We ran HSE06 on a neutral vacancy on the Ba sublattice (9-fold site) in Ba₈Pt₅ (space group Amm2, No. 38) (calculated in a cell of 26 atoms) and found that its DOS near E_F (about ±0.4 eV) is 0.504 states/eV per atom.

We ran TM on a neutral Mo vacancy (site 1 of 2) in Ta2Mo2Se5Te3 (space group P1) (24-atom cell) and found that its DOS near E_F (about ±0.4 eV) is 0.569 states/eV per atom.

We ran optB88-vdW on a neutral vacancy on the Ga sublattice (next to 2 Ga and 8 Nb) in Nb₁₀Ga₃Sn₃ (space group P1, No. 1) (calculated in a cell of 32 atoms) and found that its DOS near E_F (about ±0.4 eV) is 0.700 states/eV per atom.

When a neutral Au-on-Si antisite (3-fold site) in Y2Au2Si3 (space group P21/m) (28-atom cell) is calculated with HSE06, the DOS near E_F (about ±0.4 eV) is 0.224 states/eV per atom.

When a neutral Mg vacancy (next to 10 Mg and 2 Nb) in Mg14NbBi (space group P-6m2) (48-atom cell) is calculated with vdW-DF2, the DOS near E_F (about ±0.4 eV) is 0.502 states/eV per atom.

When a neutral vacancy on the Ag sublattice in La₅Ag₂Zn (space group I4/mcm, No. 140) (calculated in a cell of 32 atoms) is calculated with HSE03, the DOS near E_F (about ±0.4 eV) is 1.041 states/eV per atom.

We ran r2SCAN on a neutral Sr vacancy in SrCaGa4 (space group F-43m) (48-atom cell) (remark: doubtful) and found that its DOS near E_F (about ±0.4 eV) is 0.506 states/eV per atom.

We ran r²SCAN+SOC on a Si-on-In substitution in Mg₄In₃ (space group P6₃/m, No. 176) (x_Si = 5.56%) and found that its DOS near E_F (about ±0.4 eV) is 0.387 states/eV per atom.